Simulation summary

PBEsol, with HSE06's band energies gives Cd4BeTe5 (#82) a product of the electron mobility and the 3/2 power of the relative DOS effective mass of 42 cm2/V·s and an electron mobility along the c axis of a tetragonal, trigonal or hexagonal crystal of 1000 cm2/V·s.